Calculated properties

amorphous oxide of Ga and Zn in the atomic ratio 1:2, Zn atom (bonded to 4 O; 2.78 Å from the defect) at an O vacancy holding one H (charge -1; as H on metal; the missing O was bonded to 2 Ga and 2 Zn; nearest metals Ga at 1.8 Å, Zn at 2.6 Å, Zn at 2.8 Å, Zn at 3.3 Å and Zn at 3.4 Å); r2SCAN (remark: not checked against measurements; a learned potential made the glass; metals trap two of the electrons, and in HSE06 such forms are almost never as stable as charge +1; includes a lasting rearrangement of the glass; without the cell's charged background, about 0.2 eV higher per unit of positive charge; with the core hole its sign may differ); initial-state chemical shift of the Zn 1s binding energy from its mean in the defect-free film: 0.28 eV; initial-state chemical shift of the Zn 1s XPS binding energy from the same atom's defect-free value: 0.14 eV
gas-phase dissociative electron attachment e⁻ + Sc(MeCp)2 → Sc(MeCp) + MeCp⁻; PBE0-D3(BJ)//ωB97X-D3(BJ) (remark: not checked against measurements); thermochemical reaction threshold ΔE(0 K): 2.78 eV
gas-phase reaction In(hmds)3 → In(hmds)2 + hmds, hmds: bis(trimethylsilyl)amido; r²SCAN-D4//PBE0-D3(BJ) (remark: not checked against measurements); bond strength as the dissociation enthalpy at T = 298 K: 314.0 kJ/mol
low-density amorphous structure of InGaZnO₄ at 5.53 grams per cubic centimetre, Zn atom (bonded to 4 O; 3.96 Å from the defect) at an O vacancy (charge +2; the missing O was bonded to 3 Ga and 1 Zn; nearest metals Ga at 2.1 Å, Zn at 2.3 Å, Ga at 2.4 Å, Ga at 2.4 Å and Ga at 3.1 Å); LAK on r²SCAN geometries (remark: such values missed their lab check; a learned potential made the glass); ⁶⁷Zn quadrupolar coupling constant C_Q: -26.8 MHz
polar orthorhombic (Pca21) Hf0.5Zr0.5O2 with Y on 6.25% of the cation sites, compensating vacancies on 1.56% of the O sites and uncompensated vacancies on 3.12% of the O sites, stress-free, one quasi-random Hf15Zr15Y2O61 cell; r²SCAN+rVV10; mass density: 7.997 g cm⁻³; ω_eff of the polar phonons: 304 1/cm
p(2×2) asymmetric-dimer reconstruction of clean Si(100), surface Si atom (bonded to 3 Si, and to In of the adsorbate; 0.3 Å below the adsorbate-free surface's top heavy atom; one of 2 alike) beside reacted InMe3 (split into CH3In (on Si) and 2 × CH3 (on Si)), coverage 0.85 per nm²; r²SCAN ΔSCF on r²SCAN+rVV10 geometries (remark: its lab check passed, but had no case like this; other products may be lower); Si 2p3/2 core-level binding energy (CLBE, from the surface's pre-adsorption vacuum level, aligned to one measured peak): 104.09 eV; XPS chemical shift of Si 2p3/2 from the substrate component: -0.16 eV; initial-state Si 2p3/2 chemical shift referenced to the substrate signal: -0.07 eV; final-state (screening) contribution to the Si 2p3/2 binding energy shift from the substrate line: -0.09 eV
reaction 2 CoCp(CO)2(g) + 1/2 Si2Cl6(g) + 5/2 H2(g) → Co2Si(s) + 2 CpH(g) + 4 CO(g) + 3 HCl(g); RPBE//rev-vdW-DF2 (remark: this method missed its lab check, putting depositions too far uphill); ΔE_elec of reaction: 3.78 eV; Gibbs reaction energy at 200 °C, all gases at 1 bar each: 0.76 eV; Gibbs reaction energy at 300 °C, all gases at 1 bar each: 0.16 eV; Gibbs reaction energy at 400 °C, all gases at 1 bar each: -0.43 eV
H_i defect in amorphous In-Ga oxide, cation ratio In:Ga = 2:1, mean over sites; HSE06 + transition-state theory with r²SCAN prefactors (remark: a learned potential made the glass; not checked against measurements); log10(k/s⁻¹) for the lowest-barrier proton transfer between O atoms at 100 °C, q = +1: 4.3; log10(k/s⁻¹) for the lowest-barrier proton transfer between O atoms at 250 °C, q = +1: 6.8; log10(k/s⁻¹) for the lowest-barrier proton transfer between O atoms at 400 °C, q = +1: 8.2
hydrogenated amorphous silicon carbide (SiC:H) with 42% H (modelled as Si40C44H60), reaction Si-CH3 + H2O → Si-OH + CH4 of one molecule with one Si-CH3 bond, at one 1.88 Å bond picked for a low transition state, with the attacked Si bonded to 2 C and 2 Si, and the leaving C to 3 H and 1 Si at angles of 108°, 109° and 114° to the bond; rev-vdW-DF2 on r²SCAN+rVV10 geometries (remark: the same calculation in r2SCAN+rVV10 missed its lab check on reaction energies; the glass is a bond-switching model); E_products − E_reactants (free molecule and empty glass as reactants, byproduct removed to the gas phase): -1.22 eV
an intermediate of the gas-phase ligand exchange ZrF4 + Al(CH3)3 → Zr(CH3)F3 + Al(CH3)2F, singlet, with both the old and the new bonds; r²SCAN-D4//ωB97X-D3(BJ) (remark: not checked against measurements); enthalpy relative to the separated reactants at 298 K: -94.1 kJ/mol
Ru(acac)2(CO)2 adsorbed on Ru(0001) precovered with 15.7 Si per nm², 1.59 nm² cell, acac: acetylacetonate; r²SCAN+rVV10//rev-vdW-DF2 (remark: the same calculation in rev-vdW-DF2 missed its lab check on clean surfaces; the search may have missed a lower arrangement of the layer; it binds differently on the clean surface); E_ads − E_ads(clean surface), positive if weaker: 2.80 eV
gas-phase electron-impact dissociative ionization Mg(OH) + e⁻ → Mg⁺ + OH + 2e⁻; r²SCAN-D4//ωB97X-D3(BJ) (remark: not checked against measurements); thermochemical reaction threshold ΔE(0 K): 10.62 eV